DFT results

| crystal | symmetry | functional | result |
|---|---|---|---|
| AsCu$_3$ (110) surface | Pm$\bar{3}$m | r2SCAN | work function 4.79 eV |
| LiSe$_4$Zn$_3$ (114) surface | I$\bar{4}$2m | r2SCAN+rVV10 | surface energy 0.34 J/m2 |